Simulation summary

| Formula | Symmetry | System | Theory | Remark | Result |
|---|---|---|---|---|---|
| fcc Cu(111)/H/fcc Cu(111) junction with 12 H atoms per nm² | - | written bottom/top, close-packed rows ∥, the two leads aligned with each other | RPBE | the same calculation in r2SCAN missed its lab check; an idealized interface | work of separation for the easiest cleavage plane 1.16 J/m^2 |
| gas-phase dissociation NHtBu → NtBu + H | - | parent molecule: tert-butylaminyl radical | ωB97M-V//ωB97X-D3(BJ) | not checked against measurements | BDE at 0 K 3.64 eV |
| gas-phase reaction AlH2Ph → AlH + C6H6 | - | - | ωB97M(2)//PBE0-D3(BJ) | not checked against measurements | enthalpy of reaction at 298 K 121.5 kJ/mol |
| t-Hf0.5Zr0.5O2:Mg (P42/nmc) with 3.12% Mg on the cation sublattice and 1.56% charge-compensating V_O on the O sublattice | - | in-plane lattice fixed to the polar phase's (111) plane at -1% biaxial strain, most stable orientation of this phase, one Zr16Hf15MgO63 special quasirandom structure | GGA-PBEsol | not checked against measurements; the tetragonal cell is distorted, and is tetragonal only on average | calculated bandgap (counting any defect levels) 4.02 eV |
| moly disilicide | I4/mmm, no. 139 | C11b phase, sheared on the (110) plane in the [1-11] direction with the other stresses relaxed, hydrostatic pressure fixed at 4 GPa, stress and strain measured from the hydrostatically loaded state | r²SCAN | - | shortest Si–Si bond length at peak stress among bonds present in the unstrained crystal 2.5 Å; largest separation of initially neighboring silicon atoms at the highest stress reached 2.96 Å; shortest interatomic distance d(Mo–Si) at the highest stress for pairs that were neighbours before straining 2.52 Å; max. Mo-Si interatomic distance at max. stress (zero-strain neighbor list) 2.91 Å |
| (31-44) twin boundary in hcp rhenium | - | - | GGA-PBEsol | the same calculation in r2SCAN missed its lab check; may depend on the cell's size | γGB 1.850 J/m^2 |
| gaseous SbCl3(PH3) | - | - | PBE0-D3(BJ) | - | permanent electric dipole moment 4.09 D; highest occupied molecular orbital (HOMO) energy -7.98 eV; calculated HOMO-LUMO separation 6.15 eV; zero-point energy (ZPE) 75.7 kJ/mol; S° at T = 298 K 435 J/(mol K); harmonic vibrational frequency of the most intense IR band 347 cm-1 |
| SiO2/Si0.75Ge0.25(110) strained to Si | - | O atom (bonded to 1 H at 1.00 Å and 2 Si at 1.74 Å; bonded to the added H; 2.6 Å into the amorphous SiO2 from the interface) at interstitial H (charge +1; 3.0 Å into the amorphous SiO2 from the interface) in a stack | PBEsol ΔSCF on HSE06 geometries | atoms' shifts narrowly missed their lab check; one small model of the interface | ΔEB(O 1s) referenced to the average line position inside the a-SiO2 layer without the defect 2.92 eV; O 1s initial-state shift with respect to the average binding energy in the interior of the amorphous SiO2 without the defect 3.05 eV; core-hole relaxation contribution to the O 1s chemical shift vs. the defect-free a-SiO2 interior average -0.13 eV |
| NiAl | Pm-3m | free-standing 1.07 nm thick (111) film, 13 atomic layers, both faces Al-terminated, 300 K, current along [10-1] | r²SCAN | not checked against measurements | width-normalised Sharvin conductance GSh/W 9.43 G₀/nm; G_ballistic/A 0.680 ×10¹⁵ S/m²; specific ballistic conductance (G/A) divided by its bulk value 0.662; electrical conductivity normalized to the bulk value for the same constant relaxation time 0.675 |
| otherwise clean Ge(001)-2×1 | - | reaction BH* → B* + H* (decomposition of an adsorbed fragment; the group's H moves to a surface Ge atom that is two bonds from its site) bridging the two atoms of one dimer (Ge and Ge), 2.56 nm² cell | rev-vdW-DF2//r2SCAN+rVV10 | not checked against measurements | reaction energy (ΔE_rxn) 0.28 eV |
| β-Si3N4(0001) with 6.0 Si-H and 6.0 NH per nm² | - | surface Si atom (bonded to 4 N; 1.6 Å below the surface's top heavy atom; one of 9 alike) | HSE06 ΔSCF on r2SCAN+rVV10 geometries | its lab check passed, but had no case like this | Si 2p3/2 binding energy (referenced to the vacuum level, calibrated to one measured line) 105.73 eV |
| amorphous In-Ga-Zn oxide (In:Ga:Zn = 4:2:3) | - | Zn atom (bonded to 4 O; 3.06 Å from the defect) at an O vacancy (charge +2; the missing O was bonded to 3 In; nearest metals In at 2.3 Å, In at 2.4 Å, In at 2.7 Å, Ga at 3.0 Å and Zn at 3.1 Å) | LAK on r2SCAN geometries | such values missed their lab check; a learned potential made the glass; includes a lasting rearrangement of the glass | C_Q(⁶⁷Zn) 23.3 MHz |
| the gas-phase dissociative electron attachment e⁻ + PH2(OEt) → PH2⁻ + OEt | - | - | B2GP-PLYP-D3(BJ)//ωB97X-D3(BJ) | not checked against measurements; a structure keeps a stray imaginary mode | minimum energy thermochemically required for the reaction at 0 K 2.23 eV |
| product complex of the gas-phase protolysis Ru(EtCp)2 + N2H4 → Ru(NH2NH)(EtCp) + EtCpH | - | singlet; EtCpH: 1-ethylcyclopentadiene | PBE0-D3(BJ)//ωB97X-D3(BJ) | not checked against measurements | 298 K enthalpy referenced to the isolated reactants 116.4 kJ/mol |
| diffusion of the Ni vacancy along the Σ3 (111)[1-10] symmetric tilt grain boundary in fluorite NiSi2 | - | - | RPBE | not checked against measurements | defect segregation energy, E_seg, from the NiSi2 bulk to the boundary (negative for attraction) -0.09 eV |
| Cu-doped Σ7 (321)[-111] symmetric tilt grain boundary in fcc Ir | - | solute coverage of one atom per 0.83 nm² | r²SCAN | this method missed its lab check | lowest segregation energy, referenced to a substitutional site in bulk Ir (negative values favour segregation) -0.16 eV |
| wurtzite aluminium nitride | - | C_i, charge +3, spin 1/2, about C3v symmetry, nucleus: Al with 3 N at 1.83 to 1.85 Å, 3.86 Å from the atom with the most spin, mean of 3 alike | DD-PBE0 on HSE06 geometries | this charge is never the stable one; a lower, rearranged state exists; the isotropic part lacks core polarization | ²⁷Al Fermi contact coupling A_iso 3.89 MHz; ²⁷Al anisotropic hyperfine constant b (A∥ = a + 2b) 0.98 MHz |
| polar Pca2₁ phase of ZrO2 with 18.8 cat.% Fe and compensating vacancies on 4.69% of O sites | - | no applied stress, one SQS realization with cell contents Zr26Fe6O61 | GGA-PBEsol | the gap is narrow, which makes responses unsure | εr^S (static, mean) 29.9; ε11^S (static, a = long axis) 24.3; εb at fixed strain (static) 30.0; static k value along the polar c axis at fixed strain 35.5 |
| clean (100) surface of silicon with p(2×2) ordering of buckled dimers | - | Sn atom (in Cl2Sn; bonded to 2 Cl, and to Si of the surface) of reacted SnCl4 (split into Cl2Sn (on Si) and 2 × Cl (on Si)), at a coverage of 0.85/nm² | r2SCAN on r2SCAN+rVV10 geometries | other products may be lower; less sure, as electrons probably drifted into a level that the hole pulls down | Bader charge of Sn with the core hole (hole charge included) 0.89 e; Bader electrons gained by the adsorbate upon core-hole creation (overestimates the charge transfer) 0.79 |
| CNH2(ads) → CNH(ads) + H(ads) on Ti5Si3(0001) with mixed Si/Ti termination | - | - | harmonic transition-state theory on RPBE//rev-vdW-DF2 | its magnetic state may differ from rev-vdW-DF2's; the program warned about an electronic state; the barrier may be too low, as DFT didn't follow the whole path | log10 of the rate constant of the forward reaction in s⁻¹ at 200 °C 6.2; log10 of the rate constant of the forward reaction in s⁻¹ at 300 °C 7.5; log10 of the rate constant of the forward reaction in s⁻¹ at 400 °C 8.4; log10 of the reverse rate constant in s⁻¹ at 300 °C, per site at unit coverages -4.1 |
| o-HfO2 (Pca2₁, polar) | - | stress-free, lowest unconstrained path found for polarization reversal in 32 formula units | GGA-PBEsol | not checked against measurements | energy barrier for polarization reversal 60.0 meV per formula unit |
| acid dissociation [Ti(C6H4O2)(OH)2(H2O)2] ⇌ [Ti(C6H4O2)(OH)3(H2O)]⁻ + H⁺ in water | - | ligand, in any protonation state: catecholate | PBE0-D3(BJ)/SMD//B3LYP-D4 with no outer waters and a literature proton hydration energy | the same calculation in ωB97M-V/SMD missed its lab check; the method's mean absolute error on like measurements is 4.1 log units | pKa value at 25 °C 5.6 |
| non-crystalline In–Ga–Zn oxide with [In]:[Ga]:[Zn] = 1:1:4 | - | Zn atom (bonded to 4 O; 3.40 Å from the defect) at interstitial H (charge -1; as H on metal; nearest metals Zn at 1.7 Å, In at 2.0 Å, Zn at 2.4 Å, Zn at 3.1 Å and Ga at 3.3 Å) | r²SCAN | not checked against measurements; a learned potential made the glass; usually not the lowest form at this charge; without the cell's charged background, about 0.2 eV higher per unit of positive charge; with the core hole its sign may differ | Zn 1s XPS binding energy shift (initial-state approximation) referenced to the mean of all Zn sites in the defect-free film -0.07 eV; initial-state Zn 1s core-level binding energy shift relative to the same atom in the defect-free structure 0.12 eV |
| amorphous In-Ga-Zn oxide (In:Ga:Zn = 1:3:2) | - | O atom (neighbours Zn at 1.90 Å (which has 4 O), Ga at 1.91 Å (4 O), Ga at 1.93 Å (4 O); 1.77 Å from the defect) at an O vacancy (charge +1; the missing O was bonded to 2 Ga and 1 Zn; nearest metals Ga at 1.7 Å, Ga at 1.7 Å, Zn at 2.6 Å, Ga at 3.3 Å and Zn at 3.5 Å) | HSE06 on r2SCAN geometries | not checked against measurements; a learned potential made the glass; this form is never the stable one in HSE06 | oxygen-17 isotropic hyperfine coupling (HFC) -88.0 MHz; ¹⁷O hyperfine coupling Axx (smallest-magnitude principal value) -77.0 MHz; intermediate-magnitude ¹⁷O A-tensor principal component -78.0 MHz; largest-magnitude principal component of the oxygen-17 hyperfine interaction -109 MHz |
| neutral Sc atom interacting with a neutral Bi atom in vacuum | - | lowest electronic state found, head-on collision, vs. center-of-mass energy | scalar-relativistic ωB97M-V | not checked against measurements | distance of closest approach at 300 eV 0.904 Å; distance of closest approach at 1000 eV 0.652 Å; distance of closest approach at 3000 eV 0.4612 Å |
| MgF2(110) | - | reaction MgBr2* → Mg vacancy + MgBr2(g) at a top Mg atom (originally bonded to 5 F), 1.58 nm² cell | RPBE//r2SCAN+rVV10 | not checked against measurements; a state may be metastable | desorption energy (E_des) of the etch product 1.95 eV |
| AlMo3 | Pm-3n, no. 223 | Cl_i, energetically preferred site, Cl with 3 Mo and 2 Al neighbors | r²SCAN | - | Cl Bader charge -1.21 e; Cl Bader volume 14.5 Å3 |
| aqueous conversion of [NiF3(OH)(H2O)2]²⁻ (distorted octahedral, triplet) to [NiF3(OH)(H2O)]²⁻ (square pyramidal, triplet) | - | mass-balanced with liquid-phase water | r2SCAN-D4/SMD//B3LYP-D4 with no outer waters | not checked against measurements; a species may have a lower form | standard Gibbs energy difference (products − reactants) at 25 °C 5.1 kJ/mol |
| amorphous In-Ga-Zn oxide (In:Ga:Zn = 1:3:6) | - | Ga atom (with a share of the trapped electrons; neighbours O at 1.83, 1.83 and 1.93 Å; nearest metal Zn at 2.64 Å; 1.58 Å from the defect) at an O vacancy (charge 0; the missing O was bonded to 1 Ga and 3 Zn; nearest metals Ga at 1.6 Å, Zn at 1.6 Å, Zn at 1.9 Å, Zn at 2.5 Å and Zn at 3.3 Å) | LAK ΔSCF on r2SCAN geometries | not checked against measurements; a learned potential made the glass | ΔEB(Ga 2p) with respect to the pristine-film Ga average -0.38 eV |
| gas-phase oxidative-addition reaction [Ir(acac)(CO)] + CH4 → [IrH(acac)(CH3)(CO)] | - | acac: acetylacetonate | ωB97X-D3(BJ) | - | entropy of the singlet transition state for step 2 of 2 relative to the separated reactants at 298 K and 1 bar -138.3 J/(mol K); zero-point vibrational energy (ZPVE) of the transition state relative to the separated reactants for singlet step 2 of 2 -0.1 kJ/mol |
| superlattice built from repeated rutile TiO2/ZrO2 (100) bilayers | - | alternating 2 and 2 cation planes, zero stress, space group Pc, ideal rutile axes | DFT-LDA | the same calculation in PBEsol on the r2SCAN+rVV10 structure missed its lab check | high-frequency dielectric constant along a 5.87; high-frequency relative permittivity ε∞ in the b direction 5.97; electronic (ion-clamped) permittivity along c 6.31 |
| reaction MgI2(g) + e⁻ → MgI(g) + I⁻(g) | - | - | PBE0-D3(BJ)//ωB97X-D3(BJ) | not checked against measurements | minimum energy thermochemically required for the reaction at 0 K 0.34 eV |